Crystal, Method, Remark, Migration energy of the P interstitial or interstitialcy along [1-10] [eV], Migration energy of the P interstitial or interstitialcy along [11-2] [eV]
P migration along a Σ3 [1-10](111) symmetric tilt boundary of bcc-Mo, r²SCAN, this method missed its lab check, 2.25, 2.25